Formula & Symmetry & Method & Calculated energy gap [eV] & observed \\
\hline
B16As8P7N & I-4 & r2SCANh & 1.76 & - \\
ordered Hg0.2Cd0.8S & I-4 & HSE & 1.73 & - \\
Heusler Co2TiSn & Fm-3m & r²SCAN & 0.00 & - \\
La3AlTe6 & Cmc2_1 & HSE & 1.82 & - \\
PbSnO4 & P2/c & HSE & 1.38 & - \\
KTaO3 & Pm-3m & HSE & 3.60 & band gap 3.6 eV (perovskite) \\
NaGe2N3 & Cmc2_1 & an optimally tuned hybrid with spin-orbit coupling & 4.51 & - \\
Be2Sn2AsP3 & C2 & G0W0 with spin-orbit coupling & 1.63 & - \\
Li5TiP3 & P21/c & HSE & 1.60 & - \\
Ce3O2Se3 & I4/mmm & r²SCAN & 0.00 & - \\
double perovskite La2ZnRhO6 & - & r²SCAN & 0.07 & - \\
Ca3Ga4O9 & Cmm2 & HSE & 4.43 & - \\